{"compound": "K2O", "space_group": "Pnma", "method": "PBEsol", "shear modulus [GPa]": 13, "Young's modulus [GPa]": 33}
{"compound": "NiMn2WO6", "space_group": "R3", "method": "r²SCAN+U", "shear modulus [GPa]": 55, "Young's modulus [GPa]": 147}
{"compound": "HgSbSe", "space_group": "R-3m", "method": "r²SCAN+rVV10", "shear modulus [GPa]": 9, "Young's modulus [GPa]": 26}
{"compound": "CuAuS", "space_group": "Cmcm", "method": "r2SCAN", "shear modulus [GPa]": 20, "Young's modulus [GPa]": 55}